Calculated properties

We ran r²SCAN on Th2Al7 (space group Pbam) and found that its density of states at the Fermi level with spin-orbit coupling is 0.38 per eV per atom.
We ran r²SCAN on Au$_{2}$In$_{4}$La (space group Pnma, no. 62) and found that its density of states at the Fermi level with spin-orbit coupling is 0.31 per eV per atom.
We ran r²SCAN on Hf$_{3}$Ti$_{2}$Zn$_{3}$ (space group Immm, no. 71) and found that its density of states at the Fermi level with spin-orbit coupling is 0.51 per eV per atom and its atomisation energy per atom including spin-orbit effects is 4.15 eV per atom.
We ran r2SCAN+U+rVV10 on NaMnSn2Cl8 (space group P2/m, monoclinic) and found that its density of states at the Fermi level with spin-orbit coupling is 0.28 per eV per atom.
We ran r²SCAN on ScRuPtSn (space group I-4m2) and found that its density of states at the Fermi level with spin-orbit coupling is 0.25 per eV per atom.
We ran r²SCAN on Hf$_{2}$SZr (space group Cmcm, no. 63) and found that its density of states at the Fermi level with spin-orbit coupling is 0.47 per eV per atom and its atomisation energy per atom including spin-orbit effects is 5.98 eV per atom.
We ran r²SCAN on Ga$_{3}$SnSr$_{2}$Zn$_{4}$ (space group P$\bar{4}$m2, no. 115) and found that its density of states at the Fermi level with spin-orbit coupling is 0.33 per eV per atom.
When RhSb3S8 (space group R-3m) is calculated with r2SCAN+rVV10, the density of states at the Fermi level with spin-orbit coupling is 0.46 per eV per atom.
When LaBi2O4Te (space group P4/mmm) is calculated with r²SCAN, the density of states at the Fermi level with spin-orbit coupling is 0.14 per eV per atom.
When Hf6CoAs2 (space group P-62m) is calculated with r²SCAN, the density of states at the Fermi level with spin-orbit coupling is 0.55 per eV per atom.
We ran r2SCAN+rVV10 on Bi$_{2}$LaMg (space group P4/nmm, no. 129) and found that its density of states at the Fermi level with spin-orbit coupling is 0.39 per eV per atom.
When Am$_{2}$Bi (space group I4/mmm, no. 139) is calculated with r2SCAN+rVV10, the density of states at the Fermi level with spin-orbit coupling is 0.99 per eV per atom.
When NbSnV (space group I4mm, no. 107) is calculated with r²SCAN, the density of states at the Fermi level with spin-orbit coupling is 0.43 per eV per atom.
When La$_{2}$Rh$_{3}$Sn$_{4}$Zn (space group P$\bar{4}$m2, no. 115) is calculated with r²SCAN, the density of states at the Fermi level with spin-orbit coupling is 0.59 per eV per atom.
When Er2ReB6 (space group Pbam) is calculated with r²SCAN, the density of states at the Fermi level with spin-orbit coupling is 0.18 per eV per atom.
We ran r²SCAN on Pd$_{7}$Si$_{2}$Sn (space group I4/mmm, no. 139) and found that its density of states at the Fermi level with spin-orbit coupling is 0.30 per eV per atom.